Computed values

| compound | case | functional | remark | Si 2p binding energy minus its mean over interior atoms of the silicon without the defect [eV] |
|---|---|---|---|---|
| 1.5% biaxially compressed SiO₂/Si(001) | Si atom (bonded to 4 O at 1.59 to 1.64 Å; 4.6 Å from the defect's centre; 5.4 Å into the amorphous SiO2 from the other interface) at interstitial H (charge +1; 4.8 Å into the amorphous SiO2 from the interface) in a stack | r2SCAN ΔSCF on HSE06 geometries | atoms' shifts narrowly missed their lab check; one small model of the interface; the frozen core made Si's shifts 12% too large in test molecules; includes this model's interface dipole | 5.14 |